First-principles data

According to rev-vdW-DF2, Sb2AsTeS (space group No. 12) has a volume per atom of 27.4 Å3/atom.

At the DFT-PBEsol level, a B(Ge) center in zinc orthogermanate (space group No. 141) (1-in-4 replacement) shows a substitution energy of 1.37 eV.

At the DFT (LDA) level, the (100) surface plane of RhNiCu2 (space group No. 119) (7.3 Å thick film) shows a total magnetic moment per atom of 0.16 Bohr magnetons per atom.

At the r²SCAN+rVV10 level, the (10-10) surface plane of CaSn2Te3 (space group No. 164) (3.9 Å thick film) shows a γ_surf of 0.50 J/m².

According to DFT (r2SCAN), the (10-10) surface plane of Pb2SnS2Te (space group No. 164) (14.8 Å thick film) has a CBM depth below vacuum of 3.99 eV.

At the hybrid DFT (HSE06) level, the (001) surface plane of V2Rh3 (space group No. 71) (13.7 Å thick film) (remark: doubtful: it includes the strain energy of another functional's geometry) shows a γ_surf of 2.21 J/m².

At the HSE06+D3(BJ) level, a Nb(W)× center (site 2 of 2) in NbW2MoSe8 (space group No. 8) (vs. pure elements, 24 atoms/cell) (remark: doubtful: it includes the strain energy of another functional's geometry) shows an E_form of -1.03 eV.

According to DFT (r2SCAN), the (11-20) surface of Tl2MnSnCl6 (space group R-3) (7.4 Å film) (remark: not the ground state) has a γ_surf of 0.10 J/m².

At the rVV10 level, the (110) surface plane of CaNbRh2 (space group No. 123) (11.1 Å thick film) shows a vacuum work function of 3.79 eV.

According to hybrid DFT (HSE06), CaPbHf2O6 (space group Imm2) has a computed largest E_g near the Fermi energy of 4.490 eV and a computed highest occupied to lowest unoccupied eigenvalue gap of 4.490 eV.

According to HISS, a sheet of C3NH5Br (space group P-1) (1 layer) (remark: doubtful) has a directionally averaged hole effective mass (harmonic mean) of 2.986 m₀.

At the BEEF-vdW level, La3Pt3InSn2 (space group No. 38) shows a ΔH_f of -1.04 eV/atom.

At the hybrid DFT (HSE06) level, the (010) surface plane of Ga5AlP4As2 (space group No. 8) (17.5 Å thick film) shows a computed smallest direct gap of 2.094 eV.

According to hybrid DFT (HSE06), CdGeAsP (space group No. 24) has a strong optical absorption onset E_onset at 10 μm⁻¹ of 2.180 eV, a R at 589 nm of 37.99 %, an index of refraction at 589 nm of 4.184, an absorption index k at 589 nm of 0.341, an index of refraction at 193 nm of 1.705 and an absorption index k at 193 nm of 2.558.

At the DFT (r2SCAN) level, the (101) surface plane of iron diindium tetraselenide (space group No. 121) (10.3 Å thick film) shows a computed energy band gap of 0.29 eV.

According to DFT (r2SCAN), the (100) surface plane of SrCaSi4 (space group No. 119) (8.6 Å thick film) has a vacuum work function of 3.22 eV.

According to hybrid DFT (HSE06), an Ac(i)× center in AcMnOTe2 (space group No. 12) (30 atoms/cell) (remark: not the ground state) has a total spin magnetic moment of the cell of 27 μB and a largest local magnetic moment (spin contribution) of 4.459 μB.

At the hybrid DFT (HSE06) level, the (100) surface plane of Pb3Sn2S4Se (space group No. 107) (8.3 Å thick film) shows a mean NN distance of 2.682 Å, a slab thickness between the outermost nuclei of 7.636 Å and a closest atom–atom distance of 2.575 Å.

According to DFT (LDA), the (11-20) surface plane of CsScS2 (space group No. 160) (9.6 Å thick film) has a computed smallest direct gap of 1.653 eV.

At the DFT (r2SCAN) level, a thin (100)-oriented layer of ZrVSb (≈8-Å-thick layer with the outermost Sb substituted by Bi, indices in the ordered crystal's lattice basis) (remark: doubtful) shows a spin polarization near the Fermi level of -23.13 % and a largest local magnetic moment (spin contribution) of 2.362 μB.

At the r²SCAN+SOC level, Ti2WC2 (space group No. 160) shows an average DOS within approximately ±0.4 eV of the Fermi level of 0.270 states/eV per atom.

According to DFT (LDA), Sb substituting for Ge (next to 2 C and 2 Ge) in Ge4SiC (space group I-4m2) (1 in 20) has an average DOS within approximately ±0.4 eV of the Fermi level of 0.138 states/eV per atom.

At the SCAN+rVV10 level, Co11Si5 (space group Pm-3m) shows an average DOS within approximately ±0.4 eV of the Fermi level of 0.483 states/eV per atom, a spin polarization near the Fermi level of -21.00 % and a largest local magnetic moment (spin contribution) of 1.608 μB.

At the hybrid DFT (HSE06) level, an As(Si) center (site 2 of 2) in YSi3 (space group No. 139) (1-in-24 replacement) shows an average DOS within approximately ±0.4 eV of the Fermi level of 0.308 states/eV per atom.